Calculated properties

tetragonal Al2NbCu in P4/mmm / r2SCAN / density of states within about 0.2 eV of the Fermi level 0.258 states/eV per atom / mean Fermi velocity 6.062 10⁵ m/s / Drude plasma energy (mean over directions) 4.760 eV / Drude plasma energy (in the basal plane) 4.734 eV / Drude plasma energy (along c) 4.812 eV / resistivity times mean free path, ρλ (mean over directions) 17.12 10⁻¹⁶ Ω m²
orthorhombic HfSrO3 in Cmcm, -2% biaxial strain in the (001) plane / TPSSh / theoretical band gap 4.82 eV; vs experiment: unstrained HfSrO3 (cubic perovskite, Pm-3m): band gap 6.1 eV
cubic Tl2SBr6 in Fm-3m / LDA / bulk modulus 29 GPa
monoclinic GaNb10Ge in C2/m / r2SCAN+SOC (remark: doubtful: it includes the strain energy of another functional's geometry) / energy of formation -0.17 eV/atom